DFT results

compound & space group & case & method & remark & result \\
\hline
SiO$_2$(101) (α-cristobalite, 4.9 single silanols/nm²) & - & band of the O-H stretch of weakly hydrogen-bonded OH bonded to Si (the 2nd highest in wavenumber of 3 such; one mode per cell) at the reacting site after the step Hf-O-H* + TiCl4 → Hf-O-TiCl3* + HCl (earlier: HfCl4 binds at O-H and loses Cl as HCl, then H2O replaces the grafted group's Cl with OH, releasing HCl (three times)), cell area 1.6 nm² & PBEsol & such values missed their lab check in r2SCAN+rVV10; the product may have lower forms & harmonic frequency 3571 cm^-1 \\
β-Si$_3$N$_4$(0001) with 6.0 NH$_2$/nm² and 6.0 NH/nm² & - & band of the bend of NH bonded to two Si (the lower in wavenumber of 2 such; one mode per cell) at the reacting site before the step N-H* + N-Hf(NH2)3* → (N)2Hf(NH2)2* + NH3 (earlier: HfCl4 binds at N-H and loses Cl as HCl, then NH3 replaces the grafted group's Cl with NH2, releasing HCl (three times)), cell area 1.5 nm² & PBEsol & such values missed their lab check in r2SCAN+rVV10 & harmonic frequency 1208 cm^-1 \\
Ge (germanium) & - & Al$_\text{Ge}$-N$_\text{Ge}$ associate, at the measured lattice, charge 0, C3v symmetry, local vibrational mode: the 2nd highest of 4, 2-fold degenerate & r2SCAN & - & harmonic vibrational frequency 391 cm^-1; harmonic wavenumber for a supercell of 64 lattice sites with single-k-point sampling 396 cm^-1; ν̃_harm (¹⁴N → ¹⁵N at the defect's N) 381 cm^-1 \\
orthorhombic HfO$_2$ (hafnia) & Pca2$_1$, No. 29 & Y$_\text{Hf}$-H$_\text{i}$ associate, charge 0, C1 symmetry, local vibrational mode: the 2nd highest of 2, a bend or wag of H across its bond to O & r2SCAN & - & harmonic vibrational frequency 967 cm^-1; harmonic LVM frequency with one ¹⁶O located 0.97 Å from the defect H replaced by ¹⁸O 964 cm^-1 \\
pristine Cu(110) & - & band of the antisymmetric deformation of CH3 bonded to Si (mixed with the umbrella of CH3 bonded to N; 6 modes per cell) at the reacting site after the step SiMe3(NMe2) → SiMe3* + NMe2*, cell area 1.1 nm² & PBEsol & such values missed their lab check in r2SCAN+rVV10; the product may have lower forms & mean harmonic wavenumber weighted by IR intensity 1362 cm^-1 \\
InGaZnO$_4$ (amorphous, surface OH: 6.9 nm⁻²) & - & band of the O-H stretch of weakly hydrogen-bonded OH bonded to Ga and In (one mode per cell) at the reacting site before the step O-Si(SiCl3)Cl2* + H2O → O-Si(SiCl3)Cl(OH)* + HCl (earlier: Si2Cl6 binds at O-H and loses Cl as HCl; SiCl3 = trichlorosilyl), cell area 1.2 nm² & r²SCAN+rVV10 & such values missed their lab check in r2SCAN+rVV10; one small patch, and a learned potential made the glass & harmonic frequency 3711 cm^-1; harmonic freq. (deuterated, H → D) 2701 cm^-1 \\